First-principles data

Within r2SCAN, B2 V1 Zr1 in P4/mmm is found to have a cell volume per atom of 12.2 A^3/atom.
Al2 As1 Ga1 P2 in I-4m2 was studied in PET-MAD-S 1.6 (machine-learned potential), where its cell volume per atom equals 21.2 A^3/atom.
Within PBEsol, ordered Ge0.25Si0.75 in P3m1 is found to have a cell volume per atom of 20.6 A^3/atom.
zinc-blende AlP in F-43m was studied in GFN1-xTB (tight binding), where its cell volume per atom equals 21.5 A^3/atom.